Calculated properties

Hf2SrBaO6 in P4/mmm, +6.75% [001]/[110] shear strain by DFT (LDA) => directional harmonic mean hole mass ⟨1/m<sub>h</sub>*⟩⁻¹ 1.284 m_0
silver tantalum niobium oxide Ag<sub>2</sub>TaNbO<sub>6</sub> in No. 148 by DFT (PBEsol) => ΔE<sub>f</sub> -1.95 eV per atom
Cd2Ga2O5 in P-3m1, at 2 GPa by DFT (PBEsol) => computed band gap 0.64 eV
ZrSi<sub>5</sub>N<sub>8</sub> in No. 6, (100) biaxial strain, ε = -0.8% by HSE06@PBE => computed minimum direct energy gap 4.038 eV
calcium manganese oxide CaMn<sub>2</sub>O<sub>4</sub> in No. 88 by DFT (r2SCAN) (remark: not the ground state) => maximum spin magnetic moment on a single atom 3.677 Bohr magnetons; vs measured: CaMn2O4 (orthorhombic, Pbcm): ordered moment 3.6 μB (for Mn, 4.2 K)
Ge<sub>2</sub>Sb<sub>2</sub>S<sub>5</sub>, 2D form by DFT (PBE) => mean nearest-neighbour distance 2.699 angstrom, thickness d from the bottommost to the topmost atom 12.80 angstrom, cell parameter a 3.888 angstrom, mean Sb-site bond distance (CN = 6) 2.788 angstrom
LaScAl2O6 in R32 by DFT (PBEsol) (remark: without LO-TO splitting) => highest optical phonon frequency at Γ 761 cm⁻¹
bismuth aluminum nitride Bi<sub>3</sub>AlN<sub>4</sub> in No. 215 by LDA (VWN) => density of electronic states g(E) within roughly 0.2 eV on either side of the Fermi level 0.368 states/eV per atom